Task: estimate the r2SCAN result for YRh3In2 in P-3m1, No. 164.
Answer: formation energy -0.71 eV per atom